## YAl (space group Cmcm), randomly placed Y atoms on Al sites, 6.2 per 100 lattice sites, or 12% of the Al sites
r²SCAN on PBEsol geometries results
remark: even the perfect host changes shape in PBEsol, so it may not keep this structure; a cell changed shape, which a film might not allow
density of states at the Fermi level: 0.95 states/(eV atom)

## bare Ru(0001), reaction Hf(NMe2)4 → C8H23HfN4* + H* (by C-H scission; Hf(NMe2)4 = tetrakis(dimethylamido)hafnium) at a full inhibitor layer of chlorotrimethylsilane (bound by SiMe3Cl → SiC3H8Cl* + ½ H2; 1.9 per nm²), 1.57 nm² cell
rev-vdW-DF2//r²SCAN+rVV10 results
remark: not checked against measurements; other bonds change too; the inhibitors move aside, over an unknown barrier
reaction energy (from the separated reactants to the adsorbed products): -2.00 eV

## bare AlN(10-10), surface Al atom (bonded to 3 N, and to O of the adsorbate; 0.1 Å below the adsorbate-free surface's top heavy atom) beside intact adsorbed iPrOH, coverage 1.08 per nm²
r²SCAN+rVV10 results
remark: at best metastable, as a reacted form is lower
shortest bond length Al-N: 1.80 Å
longest bond length Al-N: 1.87 Å
bond length Al-O (to the adsorbate): 1.89 Å

## the reaction MoO2Cl2* + Zn* → MoO2Cl* + ZnCl* on Mo(110)
optB88-vdW//rev-vdW-DF2 results
remark: the same calculation in rev-vdW-DF2 missed its lab check; only an estimate, as no saddle converged
activation barrier from the separately adsorbed reactants: 0.63 eV

## dried amorphous SiO2, with strained, exposed Si and 1.4 free OH per nm², C atom (bonded to 2 H, O and C) of intact adsorbed SiMe3(OEt), coverage 0.69 per nm²
HSE06 ΔSCF on r²SCAN+rVV10 geometries results
remark: not checked against measurements; one small patch, and a learned potential made the glass; the surface is metastable, as it has a lower form
core-level C 1s binding-energy shift (relative to C bonded to 2 H, O and C in gaseous SiMe3(OEt)): 0.99 eV

## gas-phase insertion reaction of SiHCl with SiH(CH₃)₃ giving CH₃Si(CH₃)₂SiH₂Cl
r²SCAN-D4//ωB97X-D3(BJ) results
remark: the same calculation in ωB97M-V missed its lab check on activation energies
activation enthalpy at 298 K (from separated reactants, singlet path): -43.6 kJ/mol

## amorphous InGaZnO₄ with a low mass density of 5.24 g cm⁻³, O atom (bonded to 2 In, 1 Ga and 1 Zn; 3.83 Å from the defect) at an O vacancy holding one H (charge -1; as H on metal; the missing O was bonded to 2 In and 1 Ga; nearest metals Ga at 1.8 Å, In at 2.2 Å, In at 2.5 Å, Ga at 3.2 Å and In at 3.5 Å)
HSE06 on r²SCAN geometries results
remark: such values missed their lab check; a learned potential made the glass; metals trap two of the electrons, and in HSE06 such forms are almost never as stable as charge +1; includes a lasting rearrangement of the glass
quadrupole coupling C_Q of ¹⁷O: -2.94 MHz

## gas-phase reaction SiMe2(OMe)2 + NH3 → SiMe(NH2)(OMe)2 + CH4
transition-state theory on CCSD(T)//PBE0-D3(BJ) results
remark: not checked against measurements; the barrier from the reactants' complex may be much higher
log10 of the rate per molecule in s⁻¹ under 100 Pa of the co-reactant (200 °C): -21.0
log10 of the rate per molecule in s⁻¹ under 100 Pa of the co-reactant (300 °C): -16.9
log10 of the rate per molecule in s⁻¹ under 100 Pa of the co-reactant (400 °C): -14.0